Simulation summary

Task: estimate the DFT (PBE) result for Chevrel-phase AgMo₆S₈.
Answer: volume 18.5 Å³ per atom

Q: What does DFT (PBEsol) give for Lu₄As₃P (space group #221)?
A: The density is 9.209 g/cm³, the mean distance to the nearest neighbour is 2.782 Å, the lattice constant a is 5.565 Å and the mean distance from the As site to its 6 nearest neighbours is 2.782 Å.

Q: What does PET-OMat-S (machine-learned potential) give for intermetallic Cr₃In₂ (space group #166) (remark: without LO-TO splitting)?
A: The highest zone-center phonon frequency is 336 cm⁻¹.

Task: estimate the CHGNet 0.3.0 (machine-learned potential) result for Hf3SiO8 (space group C2/m).
Answer: volume 11.4 Å³ per atom